According to hybrid DFT (HSE06), Se substituting for Sb in LaYSbBi (R3m) (1 in 7) has an electronic density of states near the Fermi level (within about 0.4 eV) of 0.114 states/eV per atom.
At the DFT (PBEsol) level, a (110) slab of Fr<sub>2</sub>NaInF<sub>6</sub> (Fm-3m, no. 225) (6.4 Å film) shows a VBM depth below vacuum of 7.5 eV.